DFT results

* Y6Cu11O24 in P-1, No. 2: Boltzmann equation in r2SCAN+U (remark: without scattering by spins) ratio of the best direction's lattice thermal conductivity to the worst's at 300 K by the Boltzmann equation in r2SCAN+U 1.38, lattice thermal conductivity in its worst direction at 300 K by the Boltzmann equation in r2SCAN+U 9.78 W/(m K), mean lattice thermal conductivity in r2SCAN+U at 300 K 11.7 W/(m K)